Calculated properties

At the HSE level, the O–H complex (Oᵢ–Hᵢ) in diamond cubic Si (Fd3̄m) (charge 0, spin 1/2, about Cs symmetry, nucleus: Si with 4 Si at 2.35 to 2.36 Å, 5.68 Å from the atom with the most spin, mean of 2 alike) (remark: this charge is never the stable one; probably depends on the cell's size) shows a spin-up minus spin-down electron count in the atom's Voronoi cell of 0.017 electrons, a local s-channel spin population (PAW-sphere projection) of 0.004 electrons and a p contribution to the site's PAW-sphere spin magnetisation of 0.004 electrons.